## Mn₅Ga (space group Cmmm)
r²SCAN results
B_0: 83 GPa

## ThGeN (space group P2₁/m)
r²SCAN results
occupation n_4p per Ge atom: 2.7
occupied Ge 4p band centre relative to E_F: -2.51 eV
occupation n_2p per N atom: 3.8
occupied N 2p band centre relative to E_F: -2.73 eV

## Co₂Fe₃Sn(PO₄)₆ (space group P1)
HSE06 results
calculated band-gap energy: 1.03 eV

## Ti₂VMo₂ (space group R-3m)
r²SCAN results
magnetic moment at the Ti site: 0.30 Bohr magnetons
magnetic moment at the V site: -0.29 Bohr magnetons
magnetic moment at the Mo site: 0.05 Bohr magnetons